Calculated properties

Formula	Symmetry	System	Functional	Remark	Result
alpha-Al2O3	R-3c	Ga on Al's site next to interstitial H, charge 0, spin 1/2, about C3 symmetry, nucleus: Al with 6 O at 1.85 to 1.98 Å, 3.67 Å from the atom with the most spin, mean of 3 alike, the lower in isotropic coupling's size of 2 such	hybrid DFT (HSE06)	this charge is never the stable one	quadrupole coupling eQVzz/h of ²⁷Al 2.18 MHz; field-gradient asymmetry η 0.68; net spin on the atom (in its Voronoi cell) 0.001 electrons
AlN	-	vacancy-Ca pair (V_N–Ca_Al), charge +1, spin 1/2, about Cs symmetry, nucleus: Al with 3 N at 1.82 to 1.85 Å, with the most spin, mean of 2 alike	hybrid DFT (HSE06)	-	quadrupole coupling eQVzz/h of ²⁷Al 21.8 MHz; field-gradient asymmetry η 0.21; net spin on the atom (in its Voronoi cell) 0.244 electrons; net s spin on the atom (in its PAW sphere) 0.010 electrons; net p spin on the atom (in its PAW sphere) 0.037 electrons; net d spin on the atom (in its PAW sphere) 0.010 electrons